DFT results

* non-crystalline In-Ga oxide of metal composition In:Ga = 2:1, O atom (neighbours Ga at 1.97 Å (which has 4 O), Ga at 2.10 Å (5 O), In at 2.12 Å (6 O), In at 2.23 Å (7 O); 1.89 Å from the defect) at an O vacancy (charge +2; the missing O was bonded to 2 In and 1 Ga; nearest metals Ga at 2.0 Å, In at 2.3 Å, In at 2.5 Å, Ga at 2.7 Å and In at 3.0 Å), 1 eV broadening, energy scale calibrated to ZnO's measured peak: r2SCAN with half a core hole (remark: such values missed their lab check; a learned potential made the glass) O K-edge absorption onset at a cross section of 0.25 Mb 532.21 eV, O K-edge absorption centroid position in the 528–548 eV window 538.63 eV, position of the 1st of 2 absorption peaks at the O K edge 535.2 eV, energy of the 2nd of 2 peaks in the O K-edge XANES 540.0 eV
* In-Ga-Zn oxide (amorphous, 3:1:2 metal atomic ratio), O atom (neighbours Ga at 1.83 Å (which has 4 O), In at 2.11 Å (5 O), Zn at 2.18 Å (4 O), In at 2.33 Å (6 O); 1.65 Å from the defect) at an O vacancy (charge +2; the missing O was bonded to 1 In, 2 Ga and 1 Zn; nearest metals Zn at 2.2 Å, Ga at 2.3 Å, Ga at 2.4 Å, In at 2.5 Å and Zn at 3.4 Å), 1 eV broadening, energy scale calibrated to ZnO's measured peak: r2SCAN with a full core hole (remark: such values missed their lab check; a learned potential made the glass) O K-edge absorption onset at a cross section of 0.25 Mb 532.20 eV, O K-edge absorption centroid position in the 528–548 eV window 538.38 eV, position of the 1st of 3 absorption peaks at the O K edge 534.7 eV, energy of the 2nd of 3 peaks in the O K-edge XANES 537.0 eV, O K-edge photoabsorption peak location (no. 3 of 3) 543.7 eV
* In-Ga-Zn oxide (amorphous, 5:1:6 metal atomic ratio), O atom (neighbours Zn at 1.94 Å (which has 4 O), Zn at 2.08 Å (5 O), In at 2.12 Å (6 O)), defect-free, quenched sample 7, 1 eV broadening, energy scale calibrated to ZnO's measured peak: r2SCAN with half a core hole (remark: such values missed their lab check; a learned potential made the glass) O K-edge absorption onset at a cross section of 0.25 Mb 531.40 eV, O K-edge absorption centroid position in the 528–548 eV window 538.35 eV, position of the 1st of 5 absorption peaks at the O K edge 533.7 eV, energy of the 2nd of 5 peaks in the O K-edge XANES 537.2 eV, O K-edge photoabsorption peak location (no. 3 of 5) 539.4 eV, O K-edge XAS peak position (4th of 5 peaks) 544.1 eV
* In-Ga-Zn oxide (amorphous, 2:2:1 metal atomic ratio), O atom (neighbours Ga at 1.86 Å (which has 4 O), In at 2.10 Å (5 O), In at 2.13 Å (6 O)), defect-free, quenched sample 5, 1 eV broadening, energy scale calibrated to ZnO's measured peak: LAK with a full core hole on r2SCAN geometries (remark: such values missed their lab check; a learned potential made the glass) O K-edge absorption onset at a cross section of 0.25 Mb 531.68 eV, O K-edge absorption centroid position in the 528–548 eV window 538.70 eV, position of the 1st of 4 absorption peaks at the O K edge 533.5 eV, energy of the 2nd of 4 peaks in the O K-edge XANES 534.8 eV, O K-edge photoabsorption peak location (no. 3 of 4) 538.0 eV, O K-edge XAS peak position (4th of 4 peaks) 544.8 eV
* amorphous In-Zn oxide (In:Zn = 2:1), O atom (of a hydroxyl; neighbours Zn at 2.06 Å (which has 4 O), In at 2.23 Å (6 O), In at 2.31 Å (6 O); H at 0.980 Å; 0.98 Å from the defect) at interstitial H (charge +1; as a hydroxyl; nearest metals In at 2.6 Å, Zn at 2.6 Å, In at 2.7 Å, In at 3.1 Å and In at 3.2 Å), 1 eV broadening, energy scale calibrated to ZnO's measured peak: r2SCAN with half a core hole (remark: such values missed their lab check; a learned potential made the glass; includes a lasting rearrangement of the glass) O K-edge absorption onset at a cross section of 0.25 Mb 533.51 eV, O K-edge absorption centroid position in the 528–548 eV window 540.03 eV, O K-edge absorption peak energy (single peak) 539.0 eV
* non-crystalline Ga-Zn oxide of metal composition Ga:Zn = 1:1, hydroxyl's O at interstitial H (charge +1): r2SCAN with a full core hole (remark: such values missed their lab check; a learned potential made the glass; some sites include a lasting rearrangement of the glass) onset energy of oxygen K-shell absorption (0.25 Mb crossing, 1 eV spectral broadening, calibrated with the measured ZnO peak, average of the 9 atoms with bonds to 1 Ga and 2 Zn) 533.91 eV, photon energy at which the O K-edge absorption cross-section rises to 0.25 Mb (mean of the 5 sites where the absorber is bonded to 3 Zn, 1 eV broadening, calibrated on the experimental ZnO peak) 533.76 eV, site-averaged O K-edge XANES centroid (32 sites, range 528–548 eV, broadening 1 eV, aligned to the experimental ZnO peak) 539.51 eV, min E_centroid across 32 sites for O K-edge XAS (528–548 eV, 1 eV broadening, calibrated on the measured ZnO peak) 539.08 eV, normalized first moment of the O K-edge XAS over 528–548 eV (1 eV broadening, energy axis aligned to the experimental ZnO peak, highest of 32 sites) 540.07 eV, 1σ scatter in the centre of gravity of the oxygen K-edge absorption among 32 sites 0.26 eV
* non-crystalline In-Ga oxide of metal composition In:Ga = 1:5, O atom (neighbours Ga at 1.88 Å (which has 4 O), Ga at 1.98 Å (5 O), Ga at 2.18 Å (5 O)), defect-free, quenched sample 4, 1 eV broadening, energy scale calibrated to ZnO's measured peak: r2SCAN with half a core hole (remark: such values missed their lab check; a learned potential made the glass) O K-edge absorption onset at a cross section of 0.25 Mb 532.38 eV, O K-edge absorption centroid position in the 528–548 eV window 538.60 eV, position of the 1st of 2 absorption peaks at the O K edge 535.3 eV, energy of the 2nd of 2 peaks in the O K-edge XANES 539.7 eV
* In-Ga-Zn oxide (amorphous, 4:1:1 metal atomic ratio), O atom (neighbours Ga at 1.88 Å (which has 4 O), Zn at 1.98 Å (4 O), In at 2.12 Å (6 O)), defect-free, quenched sample 7, 1 eV broadening, energy scale calibrated to ZnO's measured peak: LAK with a full core hole on r2SCAN geometries (remark: such values missed their lab check; a learned potential made the glass) O K-edge absorption onset at a cross section of 0.25 Mb 531.95 eV, O K-edge absorption centroid position in the 528–548 eV window 538.39 eV, position of the 1st of 3 absorption peaks at the O K edge 533.6 eV, energy of the 2nd of 3 peaks in the O K-edge XANES 536.4 eV, O K-edge photoabsorption peak location (no. 3 of 3) 546.8 eV
* InGaZnO4 (amorphous, low density, 5.24 g/cm³), mean spectrum of 8 random O atoms, defect-free, quenched sample 7, 1 eV broadening, energy scale calibrated to ZnO's measured peak: r2SCAN with half a core hole (remark: such values missed their lab check; a learned potential made the glass) O K-edge absorption onset at a cross section of 0.25 Mb 532.44 eV, O K-edge absorption centroid position in the 528–548 eV window 539.10 eV, O K-edge absorption peak energy (single peak) 538.2 eV
* amorphous In-Zn oxide (In:Zn = 1:1), O atom (neighbours Zn at 1.87 Å (which has 4 O), Zn at 1.95 Å (4 O), In at 2.03 Å (5 O)), defect-free, quenched sample 5, 1 eV broadening, energy scale calibrated to ZnO's measured peak: LAK with a full core hole on r2SCAN geometries (remark: such values missed their lab check; a learned potential made the glass) O K-edge absorption onset at a cross section of 0.25 Mb 530.76 eV, O K-edge absorption centroid position in the 528–548 eV window 538.46 eV, position of the 1st of 4 absorption peaks at the O K edge 533.5 eV, energy of the 2nd of 4 peaks in the O K-edge XANES 536.8 eV, O K-edge photoabsorption peak location (no. 3 of 4) 542.3 eV, O K-edge XAS peak position (4th of 4 peaks) 544.9 eV
* amorphous In-Zn oxide (In:Zn = 1:5), O atom (neighbours Zn at 2.02 Å (which has 4 O), Zn at 2.06 Å (4 O), Zn at 2.07 Å (4 O), Zn at 2.11 Å (4 O), Zn at 2.16 Å (5 O)), defect-free, quenched sample 5, 1 eV broadening, energy scale calibrated to ZnO's measured peak: LAK with a full core hole on r2SCAN geometries (remark: such values missed their lab check; a learned potential made the glass) O K-edge absorption onset at a cross section of 0.25 Mb 532.29 eV, O K-edge absorption centroid position in the 528–548 eV window 538.24 eV, position of the 1st of 2 absorption peaks at the O K edge 534.7 eV, energy of the 2nd of 2 peaks in the O K-edge XANES 544.9 eV
* non-crystalline Ga-Zn oxide of metal composition Ga:Zn = 1:2, O atom (of a hydroxyl; neighbours Ga at 1.97 Å (which has 4 O), Zn at 1.98 Å (4 O); H at 0.979 Å; 0.98 Å from the defect) at interstitial H (charge +1; as a hydroxyl; nearest metals Zn at 2.3 Å, Ga at 2.4 Å, Ga at 2.8 Å, Zn at 3.0 Å and Zn at 3.1 Å), 1 eV broadening, energy scale calibrated to ZnO's measured peak: r2SCAN with a full core hole (remark: such values missed their lab check; a learned potential made the glass; includes a lasting rearrangement of the glass) O K-edge absorption onset at a cross section of 0.25 Mb 534.09 eV, O K-edge absorption centroid position in the 528–548 eV window 539.17 eV, O K-edge absorption peak energy (single peak) 536.8 eV
* In-Ga-Zn oxide (amorphous, 2:1:3 metal atomic ratio), O atom (neighbours Ga at 1.98 Å (which has 5 O), Zn at 2.02 Å (6 O), In at 2.22 Å (5 O), In at 2.30 Å (6 O)), defect-free, quenched sample 3, 1 eV broadening, energy scale calibrated to ZnO's measured peak: r2SCAN with half a core hole (remark: such values missed their lab check; a learned potential made the glass) O K-edge absorption onset at a cross section of 0.25 Mb 531.58 eV, O K-edge absorption centroid position in the 528–548 eV window 538.74 eV, position of the 1st of 4 absorption peaks at the O K edge 533.0 eV, energy of the 2nd of 4 peaks in the O K-edge XANES 535.3 eV, O K-edge photoabsorption peak location (no. 3 of 4) 539.4 eV, O K-edge XAS peak position (4th of 4 peaks) 543.7 eV
* non-crystalline Ga-Zn oxide of metal composition Ga:Zn = 2:1, O atom (neighbours Ga at 1.86 Å (which has 4 O), Ga at 1.90 Å (5 O), Ga at 2.04 Å (5 O); 3.81 Å from the defect) at an O vacancy (charge 0; the missing O was bonded to 3 Ga; nearest metals Ga at 1.4 Å, Ga at 1.6 Å, Ga at 2.3 Å, Zn at 3.2 Å and Ga at 3.3 Å), 1 eV broadening, energy scale calibrated to ZnO's measured peak: LAK with a full core hole on r2SCAN geometries (remark: such values missed their lab check; a learned potential made the glass) O K-edge absorption onset at a cross section of 0.25 Mb 532.44 eV, O K-edge absorption centroid position in the 528–548 eV window 538.73 eV, position of the 1st of 3 absorption peaks at the O K edge 534.8 eV, energy of the 2nd of 3 peaks in the O K-edge XANES 540.9 eV, O K-edge photoabsorption peak location (no. 3 of 3) 545.7 eV
* amorphous In-Ga oxide (In:Ga = 1:2), O atom (neighbours Ga at 1.81 Å (which has 4 O), In at 2.05 Å (5 O), In at 2.22 Å (7 O)), defect-free, quenched sample 6, 1 eV broadening, energy scale calibrated to ZnO's measured peak: LAK with a full core hole on r2SCAN geometries (remark: such values missed their lab check; a learned potential made the glass) O K-edge absorption onset at a cross section of 0.25 Mb 531.55 eV, O K-edge absorption centroid position in the 528–548 eV window 538.72 eV, position of the 1st of 3 absorption peaks at the O K edge 533.7 eV, energy of the 2nd of 3 peaks in the O K-edge XANES 539.5 eV, O K-edge photoabsorption peak location (no. 3 of 3) 546.0 eV
* In-Ga-Zn oxide (amorphous, 10:1:1 metal atomic ratio), O atom (neighbours Ga at 1.91 Å (which has 5 O), In at 2.07 Å (5 O), In at 2.25 Å (6 O)), defect-free, quenched sample 6, 1 eV broadening, energy scale calibrated to ZnO's measured peak: r2SCAN with a full core hole (remark: such values missed their lab check; a learned potential made the glass) O K-edge absorption onset at a cross section of 0.25 Mb 531.49 eV, O K-edge absorption centroid position in the 528–548 eV window 538.41 eV, position of the 1st of 3 absorption peaks at the O K edge 533.3 eV, energy of the 2nd of 3 peaks in the O K-edge XANES 537.3 eV, O K-edge photoabsorption peak location (no. 3 of 3) 542.1 eV